According to r2SCAN on r2SCAN+rVV10 geometries, intact adsorbed Cl2 on bare (-111) surface of monoclinic HfO2 (adsorbed at an areal density of 0.76/nm²) (remark: at best metastable, as a reacted form is lower) has a shift of the vacuum level by the adsorbate (relative to the adsorbate-free surface) of -0.07 eV.